Relaxed structures from a DFT study of interstitial B at the coincidence interface of B20 CoSi(001) with O-terminated α-quartz SiO2(0001)

They can include metastable forms and reference structures, such as a clean host or a free molecule. Learned potentials proposed many of the starting structures, and made any amorphous part.

A slab (BCo81O84Si116, net moment 18.3 μB), relaxed in r2SCAN with the first 53 atoms held:
282
Lattice="8.7644 0 0 -4.3822 17.5288 0 0 0 35.24" pbc="T T F"
Si 1.779 1.91 15.223
Si 1.935 6.838 15.227
Si 5.923 9.866 15.174
Si 1.665 12.05 15.224
Si -2.712 14.77 15.237
Si 5.79 0.029 15.268
Si 5.902 5.007 15.296
O 5.599 11.293 15.894
O 2.257 5.487 15.989
O 2.32 0.68 16.086
O -2.026 13.551 16.119
O 5.605 1.396 16.151
O 0.958 2.953 16.174
O -3.425 15.816 16.23
O 1.158 16.252 16.186
O 5.63 6.295 16.271
O 6.083 8.739 16.335
O 1.351 13.187 16.349
O 1.503 8 16.36
O 1.635 10.843 16.373
O 6.093 3.86 16.478
Si -2.283 12.115 17.011
Si 5.41 2.585 17.376
Si 5.689 7.503 17.513
Co 2.191 9.478 17.699
Si 1.246 11.928 17.727
Si 1.324 3.064 17.773
Si 1.353 16.142 17.834
Si -3.097 16.15 17.826
Co 2.169 0.791 17.932
Co 6.529 5.221 17.875
Co 2.159 5.287 17.875
Si 1.224 7.343 17.906
Co -2.199 9.685 18.043
Co 2.145 14.01 18.05
Co 6.538 0.801 18.093
Co -2.212 14.024 18.121
Si -0.047 0.686 18.599
Si -0.047 5.081 18.567
Si -0.059 9.455 18.641
Si 4.325 13.792 18.649
Co 3.506 2.916 18.703
Si 4.292 5.077 18.677
Si 4.324 9.534 18.676
Co -0.844 11.763 18.687
Si 4.316 0.619 18.761
Co 7.871 2.94 18.836
Co -0.959 7.318 18.767
Co 3.523 7.393 18.766
Si -0.055 13.936 18.759
Co 3.342 11.687 18.855
Co -0.933 16.084 18.909
Co 3.48 16.097 18.883
O 3.844 3.493 6.537
O -0.76 5.771 6.503
O 3.69 8.119 6.611
O -0.443 11.12 6.56
O -0.391 16.176 6.607
O 7.13 1.285 6.724
O 3.471 12.955 6.708
O 6.384 2.271 7.752
O 1.079 4.444 7.755
O 1.139 9.522 7.785
O 2.353 15.03 7.894
O 2.379 5.024 8.035
Si -0.19 5.53 7.994
O 1.038 14.419 8.02
Si 3.524 3.781 8.1
Si 3.524 8.789 8.071
O 2.446 10.084 8.075
Si -0.081 10.649 8.059
Si 3.441 13.762 8.104
Si -0.117 15.639 8.1
Si 7.635 1.365 8.263
O 4.828 14.461 8.54
O 0.284 1.996 8.621
O 4.853 9.467 8.68
O 0.422 6.809 8.761
O -1.327 9.938 8.791
O -1.362 14.914 8.825
O 2.882 2.528 8.907
O 4.748 4.413 8.941
O 7.405 4.907 8.921
O 2.998 7.631 9.073
O 0.456 11.794 9.058
O 0.415 16.817 9.073
O 7.34 0.172 9.295
O 2.976 12.816 9.331
Si 6.135 9.56 9.647
Si -2.73 14.595 9.6
Si 1.5 2.197 9.671
Si 6.109 4.523 9.797
Si 1.609 7.196 9.773
Si 1.656 12.222 10.036
Si 1.652 17.112 10.054
O 6.428 8.148 10.384
O -2.521 13.222 10.431
O 1.638 0.84 10.513
O 6.428 3.104 10.526
O 1.101 8.46 10.645
O 1.168 3.409 10.687
O -3.1 15.754 10.662
O 1.894 5.974 10.79
O 5.814 10.653 10.802
O 2.116 15.766 10.814
O 2.127 10.933 10.895
O 5.865 5.637 10.952
O 5.539 0.687 11.13
O 1.072 13.332 11.068
Si -2.838 12.088 11.517
Si -2.987 17.121 11.492
Si 1.47 4.672 11.628
Si 6.084 7.111 11.561
Si 1.509 9.65 11.632
Si 5.983 2.117 11.73
Si 1.545 14.664 11.841
O 4.735 7.595 12.315
O 4.553 12.427 12.311
O 0.133 10.053 12.371
O 4.405 17.282 12.362
O 4.735 2.75 12.519
O 0.102 4.934 12.455
O -1.695 17.077 12.461
O 2.692 4.413 12.647
O -1.656 12.009 12.639
O 0.275 15.274 12.616
O 7.243 1.904 12.727
O -1.482 7.05 12.665
O 2.619 9.182 12.701
O 2.723 14.292 12.889
Si 8.181 0.797 13.449
Si 3.84 8.401 13.373
Si -0.637 11.013 13.386
Si -0.649 16.325 13.413
Si 3.78 3.597 13.492
Si -0.537 6.008 13.468
Si 3.833 13.283 13.465
O 0.702 1.519 14.086
O 0.283 17.454 14.11
O 0.656 6.79 14.221
O 4.749 9.492 14.164
O 0.44 11.907 14.206
O 4.72 4.654 14.304
O 4.941 14.137 14.267
O -1.429 10.051 14.431
O 3.054 2.634 14.542
O 3.243 7.378 14.458
O 3.067 12.247 14.476
O -1.493 15.45 14.474
O 7.267 0.055 14.584
O 7.303 5.211 14.552
Co 1.253 2.034 20.022
Si 6.476 4.249 20.007
Si 2.147 4.277 20.017
Co 5.619 6.397 20.034
Si 2.134 8.647 20.027
Co 1.223 10.752 19.996
Co 5.622 2.05 20.084
Co 1.257 6.404 20.054
Si 6.483 8.629 20.071
Co 5.625 10.805 20.12
Si -2.287 12.99 20.1
Si 2.11 13.037 20.115
Co -3.167 15.179 20.122
Si -2.279 17.413 20.116
Si 2.131 17.413 20.125
Co 1.24 15.189 20.17
Si 3.478 2.073 20.883
Si 7.875 2.07 20.899
Co 4.374 4.195 20.945
Si -0.89 6.441 20.859
Si 3.489 6.447 20.876
Si -0.914 10.83 20.864
Si 3.49 10.826 20.912
Si 3.489 15.204 20.948
Co 0.023 4.188 20.965
Co 0.008 8.589 20.968
Co 4.383 8.58 20.981
Co 0.007 12.948 21
Co 4.36 12.951 21.04
Si -0.915 15.203 20.969
Co 0.012 17.351 21.04
Co 4.376 17.355 21.032
Co 2.178 5.113 22.217
Co 6.566 5.115 22.18
Co -2.217 9.505 22.235
Co 2.188 9.52 22.208
Co 2.165 0.757 22.251
Co 6.572 0.762 22.266
Si 1.31 2.881 22.298
Si 5.668 2.892 22.287
Si 1.309 7.247 22.268
Si 5.693 7.25 22.278
Si 1.295 11.637 22.301
Si 5.697 11.646 22.341
Co -2.22 13.878 22.273
Co 2.194 13.88 22.286
Si -3.091 16.021 22.345
Si 1.294 16.028 22.373
Co 7.79 2.954 23.149
Si -0.072 5.086 23.083
Si 4.311 5.069 23.089
Co -0.942 7.315 23.13
Co 3.447 7.305 23.133
Si 4.325 9.45 23.13
Si -0.097 9.463 23.096
Si -0.073 13.84 23.137
Si -0.072 0.697 23.162
Si 4.274 0.691 23.168
Co 3.442 2.928 23.164
Co -0.942 11.688 23.187
Co 3.421 11.707 23.2
Si 4.325 13.834 23.181
Co -0.964 16.103 23.183
Co 3.419 16.078 23.199
Co 5.605 2.01 24.409
Co 1.247 6.379 24.409
Co 5.631 6.376 24.411
Co 1.288 10.708 24.371
Co 1.239 2.021 24.452
Si 2.121 4.235 24.483
Si 6.509 4.263 24.521
Si 2.155 8.601 24.456
Si 6.516 8.619 24.515
Co 5.619 10.769 24.483
Co 1.304 15.124 24.481
Co -3.148 15.161 24.489
Si -2.25 13.003 24.587
Si -2.286 17.379 24.609
Si 2.11 17.389 24.6
Si 2.131 12.948 24.672
Si -0.935 15.147 25.2
Si 3.474 2.077 25.338
Si 7.877 2.111 25.295
Co -0.009 4.241 25.326
Co 4.379 4.218 25.335
Si 3.524 6.44 25.308
Si -0.877 6.454 25.3
Co 4.391 8.55 25.347
Co -0.001 8.6 25.3
Co -0.05 13.03 25.329
Si -0.821 10.839 25.388
Si 3.486 10.818 25.379
Co 4.383 12.926 25.427
Si 3.537 15.132 25.389
Co 4.31 17.395 25.358
Co -0.023 17.352 25.451
Co 6.483 1.007 26.638
Co 2.18 5.149 26.563
Co 6.553 5.196 26.611
Co 2.231 9.411 26.58
Co -2.204 9.511 26.624
Co 2.147 0.804 26.696
Si 1.289 7.31 26.663
Co 0.997 11.371 26.756
Co -2.145 13.908 26.809
Co 2.258 16.292 26.798
Si 1.254 2.966 26.877
Si 5.653 7.287 26.927
Co 2.21 13.744 26.915
Si 5.63 3.085 27.014
Si 5.717 11.604 26.964
Co 0.258 15.214 27.065
Co -3.868 16.033 27.315
Si -0.111 0.849 27.435
Co 7.846 3.021 27.449
Si -1.605 16.306 27.376
Si 4.369 0.897 27.505
Co 3.433 3.02 27.473
Si 4.306 5.163 27.524
Co -0.87 7.336 27.464
Co 3.415 7.292 27.49
Si 4.353 9.434 27.54
Si -0.095 9.465 27.543
Si -0.066 5.11 27.584
Co 3.436 11.615 27.556
Si 4.504 13.654 27.642
Si -0.176 13.092 27.652
B 1.689 12.371 28.233
Si 2.975 15.279 28.637
Si 1.736 6.233 28.75
Si 1.815 10.391 28.813

A slab (BCo81O84Si116, net moment 15.8 μB), relaxed in r2SCAN with the first 53 atoms held:
282
Lattice="8.7644 0 0 -4.3822 17.5288 0 0 0 35.24" pbc="T T F"
Si 1.779 1.91 15.223
Si 1.935 6.838 15.227
Si 5.923 9.866 15.174
Si 1.665 12.05 15.224
Si -2.712 14.77 15.237
Si 5.79 0.029 15.268
Si 5.902 5.007 15.296
O 5.599 11.293 15.894
O 2.257 5.487 15.989
O 2.32 0.68 16.086
O -2.026 13.551 16.119
O 5.605 1.396 16.151
O 0.958 2.953 16.174
O -3.425 15.816 16.23
O 1.158 16.252 16.186
O 5.63 6.295 16.271
O 6.083 8.739 16.335
O 1.351 13.187 16.349
O 1.503 8 16.36
O 1.635 10.843 16.373
O 6.093 3.86 16.478
Si -2.283 12.115 17.011
Si 5.41 2.585 17.376
Si 5.689 7.503 17.513
Co 2.191 9.478 17.699
Si 1.246 11.928 17.727
Si 1.324 3.064 17.773
Si 1.353 16.142 17.834
Si -3.097 16.15 17.826
Co 2.169 0.791 17.932
Co 6.529 5.221 17.875
Co 2.159 5.287 17.875
Si 1.224 7.343 17.906
Co -2.199 9.685 18.043
Co 2.145 14.01 18.05
Co 6.538 0.801 18.093
Co -2.212 14.024 18.121
Si -0.047 0.686 18.599
Si -0.047 5.081 18.567
Si -0.059 9.455 18.641
Si 4.325 13.792 18.649
Co 3.506 2.916 18.703
Si 4.292 5.077 18.677
Si 4.324 9.534 18.676
Co -0.844 11.763 18.687
Si 4.316 0.619 18.761
Co 7.871 2.94 18.836
Co -0.959 7.318 18.767
Co 3.523 7.393 18.766
Si -0.055 13.936 18.759
Co 3.342 11.687 18.855
Co -0.933 16.084 18.909
Co 3.48 16.097 18.883
O 3.847 3.491 6.537
O -0.761 5.775 6.505
O 3.691 8.126 6.61
O -0.447 11.116 6.556
O -0.412 16.078 6.572
O 7.139 1.269 6.73
O 3.515 12.849 6.781
O 1.089 4.452 7.746
O 6.396 2.265 7.752
O 1.15 9.533 7.786
O 1.085 14.439 7.927
O 2.406 15.053 7.932
O 2.389 5.028 8.039
Si -0.182 5.534 7.992
Si 3.532 3.785 8.1
Si 3.532 8.799 8.07
O 2.457 10.097 8.079
Si -0.072 10.658 8.056
Si 3.467 13.755 8.112
Si -0.098 15.623 8.085
Si 7.649 1.364 8.267
O 4.854 14.468 8.532
O 0.3 1.999 8.614
O 4.867 9.468 8.675
O 0.432 6.812 8.758
O -1.312 9.948 8.8
O -1.334 14.916 8.84
O 2.894 2.532 8.911
O 4.758 4.418 8.936
O 7.416 4.908 8.922
O 0.469 11.813 9.042
O 0.449 16.805 9.043
O 3.005 7.641 9.072
O 7.361 0.18 9.311
O 2.986 12.823 9.345
Si 6.145 9.567 9.647
Si -2.713 14.602 9.601
Si 1.508 2.206 9.671
Si 6.117 4.528 9.795
Si 1.616 7.203 9.772
Si 1.659 12.229 10.037
Si 1.663 17.112 10.048
O 6.436 8.158 10.389
O -2.511 13.233 10.441
O 1.641 0.855 10.523
O 6.432 3.11 10.527
O 1.103 8.467 10.64
O 1.171 3.424 10.678
O -3.091 15.767 10.652
O 1.903 5.986 10.794
O 5.815 10.662 10.797
O 2.122 15.777 10.828
O 5.871 5.644 10.947
O 2.118 10.942 10.901
O 5.529 0.693 11.11
O 1.068 13.345 11.059
Si -2.835 12.094 11.519
Si -2.984 17.128 11.493
Si 1.473 4.682 11.626
Si 6.086 7.117 11.561
Si 1.507 9.652 11.633
Si 5.98 2.116 11.722
Si 1.545 14.669 11.844
O 4.733 7.598 12.31
O 4.553 12.429 12.31
O 0.102 4.942 12.45
O 0.129 10.049 12.372
O 4.409 17.279 12.365
O 4.733 2.751 12.514
O -1.693 17.08 12.462
O 2.691 4.414 12.649
O -1.655 12.009 12.643
O 0.274 15.273 12.62
O 7.237 1.893 12.721
O -1.484 7.054 12.669
O 2.619 9.186 12.7
O 2.72 14.289 12.891
Si 8.181 0.794 13.449
Si 3.839 8.402 13.371
Si -0.637 11.011 13.387
Si -0.649 16.326 13.415
Si 3.779 3.596 13.491
Si -0.538 6.01 13.468
Si 3.833 13.282 13.467
O 0.699 1.521 14.086
O 0.284 17.456 14.109
O 0.655 6.791 14.223
O 4.75 9.492 14.163
O 0.442 11.906 14.204
O 4.72 4.652 14.303
O 4.941 14.137 14.266
O -1.427 10.051 14.434
O 3.054 2.632 14.54
O 3.241 7.378 14.455
O 3.068 12.245 14.477
O -1.494 15.453 14.476
O 7.267 0.054 14.585
O 7.304 5.21 14.551
Co 1.25 2.033 20.03
Si 6.471 4.242 20.012
Si 2.144 4.274 20.023
Co 5.614 6.385 20.039
Si 2.135 8.646 20.029
Co 1.226 10.751 19.983
Co 5.617 2.047 20.095
Co 1.246 6.4 20.06
Si 6.473 8.619 20.061
Co 5.626 10.807 20.107
Si -2.281 12.992 20.092
Si 2.116 13.043 20.109
Co -3.161 15.186 20.122
Si -2.277 17.416 20.123
Si 2.132 17.417 20.131
Co 1.241 15.196 20.166
Si -0.911 10.83 20.846
Si 3.471 2.073 20.895
Si 7.871 2.069 20.909
Si -0.904 6.431 20.862
Si 3.486 6.447 20.882
Si 3.487 10.821 20.911
Si 3.495 15.211 20.945
Co 0.019 4.186 20.978
Co 4.367 4.191 20.957
Co -0.007 8.576 20.954
Co 4.386 8.579 20.965
Co 0.016 12.948 20.99
Co 4.372 12.962 21.007
Si -0.909 15.209 20.97
Co 4.377 17.358 21.042
Co 0.009 17.354 21.051
Co 2.165 5.118 22.223
Co 6.551 5.109 22.191
Co -2.204 9.495 22.206
Co 2.156 9.504 22.199
Co 2.162 0.759 22.269
Co 6.568 0.761 22.284
Si 1.301 2.88 22.321
Si 5.654 2.886 22.306
Si 5.676 7.244 22.279
Si 1.298 7.254 22.271
Si 1.31 11.631 22.288
Si 5.699 11.644 22.307
Co -2.207 13.878 22.265
Co 2.198 13.893 22.27
Si -3.084 16.023 22.352
Si 1.301 16.034 22.376
Si -0.083 5.089 23.097
Si 4.294 5.077 23.102
Co -0.954 7.314 23.124
Co 3.43 7.313 23.14
Si -0.08 9.466 23.083
Si 4.309 9.454 23.086
Co 3.45 11.702 23.146
Si -0.058 13.835 23.122
Si -0.072 0.692 23.182
Si 4.265 0.686 23.191
Co 3.425 2.937 23.194
Co 7.779 2.952 23.169
Co -0.925 11.696 23.151
Si 4.341 13.833 23.153
Co -0.964 16.093 23.206
Co 3.429 16.071 23.214
Co 5.586 2.006 24.437
Co 1.231 6.403 24.422
Co 5.607 6.384 24.43
Si 2.111 8.658 24.429
Co 5.639 10.745 24.417
Co 1.239 10.799 24.416
Co 1.233 2.02 24.485
Si 2.105 4.256 24.528
Si 6.485 4.265 24.53
Si 6.494 8.607 24.476
Si 2.176 12.976 24.539
Co -3.13 15.139 24.498
Co 1.293 15.101 24.473
Si -2.222 12.983 24.553
Si -2.289 17.368 24.64
Si 2.098 17.377 24.614
Si -0.895 15.107 25.223
Si 7.862 2.097 25.311
Co -0.03 4.247 25.344
Si -0.894 6.473 25.312
Si 3.483 6.468 25.316
Co -0.049 8.637 25.288
Co 4.358 8.569 25.34
Si -0.865 10.836 25.323
Si 3.539 10.829 25.289
Co 0.028 12.919 25.348
Si 3.453 2.077 25.366
Co 4.345 4.247 25.362
Co 4.435 12.93 25.367
Si 3.541 15.102 25.41
Co 4.301 17.371 25.38
Co -0.037 17.321 25.489
B 1.537 11.66 26.448
Co 2.123 9.614 26.494
Co 2.147 5.221 26.637
Co 6.523 5.213 26.62
Si 1.279 7.419 26.59
Co -2.181 9.505 26.569
Co 2.146 0.766 26.741
Co 6.468 0.977 26.657
Co 2.177 13.653 26.748
Co -2.152 13.847 26.766
Co 2.18 16.236 26.776
Si 1.238 2.966 26.911
Si 5.634 7.3 26.9
Si 5.756 11.62 26.899
Si 5.606 3.078 27.01
Co 0.234 14.998 27.133
Co -3.914 15.985 27.343
Si -0.121 0.834 27.446
Co 7.815 2.997 27.446
Si 4.496 9.518 27.429
Co 3.46 11.543 27.441
Si -1.602 16.227 27.38
Si 4.357 0.921 27.518
Co 3.411 3.04 27.483
Si 4.276 5.205 27.544
Co -0.851 7.347 27.504
Si -0.122 5.07 27.577
Co 3.32 7.462 27.582
Si -0.187 9.508 27.625
Si -0.222 12.781 27.622
Si 4.433 13.6 27.605
Co 1.117 11.117 28.277
Si 2.788 15.092 28.576
Si 1.33 6.537 28.752
Si 2.612 9.497 28.786

A slab (Co81O84Si116, net moment 16.8 μB), relaxed in r2SCAN with the first 53 atoms held:
281
Lattice="8.7644 0 0 -4.3822 17.5288 0 0 0 35.24" pbc="T T F"
Si 1.779 1.91 15.223
Si 1.935 6.838 15.227
Si 5.923 9.866 15.174
Si 1.665 12.05 15.224
Si -2.712 14.77 15.237
Si 5.79 0.029 15.268
Si 5.902 5.007 15.296
O 5.599 11.293 15.894
O 2.257 5.487 15.989
O 2.32 0.68 16.086
O -2.026 13.551 16.119
O 5.605 1.396 16.151
O 0.958 2.953 16.174
O -3.425 15.816 16.23
O 1.158 16.252 16.186
O 5.63 6.295 16.271
O 6.083 8.739 16.335
O 1.351 13.187 16.349
O 1.503 8 16.36
O 1.635 10.843 16.373
O 6.093 3.86 16.478
Si -2.283 12.115 17.011
Si 5.41 2.585 17.376
Si 5.689 7.503 17.513
Co 2.191 9.478 17.699
Si 1.246 11.928 17.727
Si 1.324 3.064 17.773
Si 1.353 16.142 17.834
Si -3.097 16.15 17.826
Co 2.169 0.791 17.932
Co 6.529 5.221 17.875
Co 2.159 5.287 17.875
Si 1.224 7.343 17.906
Co -2.199 9.685 18.043
Co 2.145 14.01 18.05
Co 6.538 0.801 18.093
Co -2.212 14.024 18.121
Si -0.047 0.686 18.599
Si -0.047 5.081 18.567
Si -0.059 9.455 18.641
Si 4.325 13.792 18.649
Co 3.506 2.916 18.703
Si 4.292 5.077 18.677
Si 4.324 9.534 18.676
Co -0.844 11.763 18.687
Si 4.316 0.619 18.761
Co 7.871 2.94 18.836
Co -0.959 7.318 18.767
Co 3.523 7.393 18.766
Si -0.055 13.936 18.759
Co 3.342 11.687 18.855
Co -0.933 16.084 18.909
Co 3.48 16.097 18.883
O 3.844 3.488 6.537
O -0.759 5.769 6.504
O 3.688 8.126 6.611
O -0.451 11.112 6.557
O -0.42 16.076 6.574
O 7.138 1.267 6.731
O 3.517 12.85 6.784
O 6.394 2.263 7.753
O 1.087 4.449 7.753
O 1.148 9.533 7.79
O 1.084 14.441 7.925
O 2.404 15.055 7.935
O 2.388 5.027 8.035
Si -0.183 5.532 7.993
Si 3.531 3.784 8.1
Si 3.531 8.798 8.071
O 2.456 10.096 8.08
Si -0.074 10.658 8.058
Si 3.466 13.758 8.114
Si -0.101 15.623 8.086
Si 7.648 1.363 8.267
O 4.852 14.472 8.535
O 0.298 1.999 8.615
O 4.866 9.467 8.675
O 0.429 6.813 8.756
O -1.314 9.95 8.806
O -1.335 14.916 8.845
O 2.893 2.533 8.914
O 4.758 4.418 8.934
O 7.415 4.907 8.924
O 0.468 11.816 9.041
O 0.448 16.806 9.044
O 3.003 7.64 9.073
O 7.361 0.179 9.312
O 2.984 12.824 9.345
Si 6.142 9.565 9.649
Si -2.714 14.598 9.604
Si 1.507 2.201 9.672
Si 6.115 4.526 9.796
Si 1.614 7.2 9.771
Si 1.658 12.227 10.037
Si 1.663 17.111 10.048
O 6.434 8.153 10.387
O -2.514 13.223 10.434
O 1.641 0.843 10.514
O 6.429 3.108 10.526
O 1.102 8.46 10.646
O 1.169 3.412 10.687
O -3.09 15.757 10.664
O 1.899 5.976 10.786
O 5.811 10.656 10.803
O 2.12 15.774 10.826
O 5.868 5.641 10.949
O 2.117 10.937 10.896
O 5.529 0.691 11.112
O 1.069 13.341 11.062
Si -2.837 12.09 11.519
Si -2.984 17.125 11.494
Si 1.472 4.676 11.626
Si 6.085 7.115 11.561
Si 1.506 9.65 11.633
Si 5.979 2.114 11.723
Si 1.544 14.668 11.845
O 4.733 7.598 12.311
O 4.552 12.431 12.309
O 0.129 10.05 12.372
O 4.408 17.281 12.364
O 4.732 2.748 12.515
O 0.103 4.94 12.451
O -1.693 17.083 12.464
O 2.693 4.415 12.648
O -1.657 12.009 12.643
O 0.272 15.273 12.618
O 7.237 1.895 12.721
O -1.485 7.052 12.669
O 2.619 9.186 12.702
O 2.719 14.29 12.894
Si 8.181 0.795 13.449
Si 3.839 8.402 13.372
Si -0.638 11.012 13.387
Si -0.65 16.326 13.415
Si 3.78 3.596 13.49
Si -0.538 6.009 13.468
Si 3.832 13.283 13.467
O 0.699 1.521 14.086
O 0.285 17.456 14.109
O 0.655 6.791 14.222
O 4.75 9.493 14.163
O 0.442 11.906 14.204
O 4.721 4.652 14.303
O 4.941 14.137 14.267
O -1.427 10.051 14.434
O 3.053 2.634 14.54
O 3.242 7.379 14.456
O 3.068 12.245 14.478
O -1.494 15.452 14.475
O 7.267 0.054 14.585
O 7.304 5.21 14.552
Co 1.255 2.043 20.019
Si 6.477 4.248 20.009
Si 2.146 4.277 20.017
Co 5.619 6.394 20.034
Si 2.134 8.648 20.031
Co 1.221 10.759 19.991
Co 5.622 2.053 20.079
Co 1.257 6.405 20.056
Si 6.483 8.626 20.069
Co 5.62 10.801 20.116
Si -2.29 12.981 20.089
Si 2.11 13.037 20.119
Co -3.168 15.169 20.13
Si -2.28 17.417 20.114
Si 2.138 17.419 20.131
Co 1.239 15.185 20.174
Si 3.477 2.074 20.882
Si 7.875 2.063 20.9
Co 4.373 4.194 20.948
Si -0.892 6.44 20.859
Si 3.491 6.447 20.876
Si -0.918 10.823 20.855
Si 3.486 10.823 20.915
Co 0.021 4.188 20.967
Co 0.002 8.59 20.968
Co 4.39 8.581 20.98
Co -0.004 12.938 21.014
Co 4.368 12.955 21.03
Si -0.912 15.215 20.97
Si 3.49 15.215 20.955
Co 0.016 17.352 21.041
Co 4.382 17.361 21.01
Co 2.177 5.115 22.217
Co 6.565 5.114 22.182
Co -2.212 9.513 22.238
Co 2.178 9.52 22.213
Co 2.167 0.758 22.25
Co 6.561 0.764 22.28
Si 1.31 2.88 22.296
Si 5.668 2.889 22.287
Si 5.692 7.247 22.28
Si 1.308 7.251 22.266
Si 1.301 11.637 22.311
Si 5.688 11.641 22.328
Co -2.213 13.874 22.254
Co 2.192 13.877 22.274
Si -3.099 16.032 22.344
Si 1.304 16.032 22.382
Si -0.073 0.693 23.149
Si -0.074 5.085 23.085
Si 4.311 5.069 23.092
Co -0.942 7.314 23.128
Co 3.45 7.301 23.131
Si 4.319 9.45 23.123
Si -0.087 9.467 23.1
Si -0.065 13.855 23.136
Si 4.274 0.697 23.168
Co 3.434 2.933 23.17
Co 7.792 2.953 23.152
Co -0.953 11.699 23.178
Co 3.421 11.707 23.192
Si 4.316 13.835 23.173
Co -0.972 16.106 23.18
Co 3.443 16.077 23.226
Co 5.598 2.019 24.416
Co 1.245 6.38 24.406
Co 5.633 6.377 24.414
Si 2.153 8.607 24.436
Co 1.272 10.726 24.419
Co 1.23 2.01 24.453
Si 2.118 4.238 24.496
Si 6.507 4.264 24.525
Si 6.527 8.615 24.517
Co 5.648 10.752 24.46
Co 1.284 15.143 24.486
Co -3.162 15.156 24.493
Si -2.244 13.001 24.58
Si 2.132 12.974 24.631
Si -2.282 17.383 24.606
Si 2.092 17.385 24.593
Si -0.93 15.159 25.203
Si 3.467 2.076 25.343
Si 7.869 2.113 25.298
Co -0.012 4.241 25.331
Co 4.373 4.223 25.341
Si 3.524 6.441 25.31
Si -0.874 6.461 25.31
Co -0.002 8.604 25.291
Co 4.4 8.55 25.34
Co -0.048 13.036 25.315
Si 3.513 10.828 25.358
Co 4.408 12.94 25.402
Si 3.51 15.108 25.403
Co 4.319 17.375 25.362
Si -0.783 10.871 25.454
Co -0.039 17.355 25.455
Co 2.243 9.433 26.54
Co 6.476 0.999 26.63
Co 2.171 5.158 26.579
Co 6.556 5.205 26.616
Si 1.308 7.336 26.616
Co -2.174 9.516 26.616
Co 2.128 0.799 26.698
Co -2.209 13.926 26.773
Co 2.2 16.279 26.789
Si 1.245 2.966 26.892
Si 5.666 7.299 26.945
Co 1.135 11.487 26.861
Si 5.734 11.612 26.947
Co 2.152 13.718 26.854
Si 5.623 3.083 27.009
Co 0.21 15.166 27.098
Co -3.926 16.03 27.32
Si -0.133 0.85 27.443
Co 7.832 3.015 27.448
Si -1.647 16.288 27.387
Si 4.359 0.893 27.5
Co 3.427 3.017 27.473
Si 4.302 5.17 27.528
Co 3.413 7.305 27.487
Co -0.832 7.357 27.493
Si 4.372 9.433 27.526
Si -0.04 9.502 27.531
Co 3.49 11.563 27.5
Si -0.077 5.094 27.586
Si -0.265 13.039 27.607
Si 4.425 13.636 27.634
Si 2.875 15.213 28.612
Si 1.578 6.374 28.743
Si 1.986 10.359 28.738
